Simulation summary

- PbNiLuLi (F-43m), +1% biaxial strain in the (001) plane: DFT (PBEsol) (remark: doubtful) effective mass of electrons 0.68 mₑ
- LaAuSnS3 (Cmcm): r2SCAN meta-GGA effective mass of electrons 0.45 mₑ
- Al4Ge4Te3S (Pm): r2SCAN+rVV10 effective mass of electrons 0.27 mₑ
- AlGaY4N6 (C2/m), on the lattice of Y4GaScN6: mBEEF effective mass of electrons 0.38 mₑ